Computed values

| crystal | case | theory | remark | transition-state energy (relative to the separated reactants) [eV] | activation barrier (from the adsorbed state) [eV] | shift of the transition-state energy by the inhibitor (inhibited less uninhibited surface, each at its best site) [eV] |
|---|---|---|---|---|---|---|
| clean molybdenum (110) surface | reaction Si(NCO)4 → Si(NCO)3* + NCO* at a full inhibitor layer of aniline (bound by aniline → C6H6N* + ½ H2; 2.6 per nm²), simulation cell cross-section 1.54 nm² | r2SCAN+rVV10 | not checked against measurements; an unconfirmed saddle | 0.95 | 1.74 | 5.15 |